Relaxed structures from a DFT study of the aqueous oxidation of the Ge-H bond of Ge(SiH3)(OH)2-H (a cluster model of SiGe) by H2O2; 3 further explicit waters

They can include metastable forms and fragments. Learned potentials proposed many of the starting structures.

An intermediate (1 Ge, 14 H, 7 O and 1 Si atoms, singlet), relaxed in B3LYP-D4 in a continuum of water:
23
pbc="F F F"
O -2.101 -0.307 -0.786
Ge -0.307 0.39 -0.851
O -0.467 0.921 0.943
Si -0.5 2.24 -2.354
H 0.211 -1.01 -1.239
O 2.031 1.887 0.198
O 1.751 0.672 -0.564
O -0.111 -1.227 2.209
O -1.953 -2.4 0.861
O 2.237 -1.353 1.15
H -2.749 0.347 -0.48
H 0.308 1.487 1.132
H 0.224 3.414 -1.807
H -1.925 2.603 -2.568
H 0.103 1.868 -3.66
H 2.718 1.593 0.822
H 2.111 -0.625 0.473
H -0.791 -1.821 1.716
H -0.299 -0.281 1.798
H -1.688 -3.17 0.333
H -2.081 -1.652 0.203
H 2.458 -2.147 0.639
H 0.821 -1.429 1.834

An intermediate (1 Ge, 14 H, 7 O and 1 Si atoms, singlet), relaxed in B3LYP-D4 in a continuum of water:
23
pbc="F F F"
O -2.764 -1.568 0.173
Ge -1.666 -0.013 0.266
O -0.307 -0.93 1.154
Si -1.487 0.144 -2.114
H -2.605 0.833 1.153
O -0.561 1.81 0.662
O 0.891 1.96 0.599
O 2.035 0.911 -1.356
O 1.668 -1.625 -0.633
O 1.546 0.411 2.471
H -3.305 -1.665 0.971
H -0.66 -1.794 1.42
H -0.619 1.258 -2.566
H -0.961 -1.136 -2.654
H -2.856 0.358 -2.653
H 1.283 1.525 -0.283
H 1.245 1.396 1.403
H 1.955 -0.071 -1.189
H 1.665 1.075 -2.237
H 2.428 -1.97 -0.14
H 0.98 -1.431 0.052
H 1.264 0.732 3.342
H 0.83 -0.21 2.161
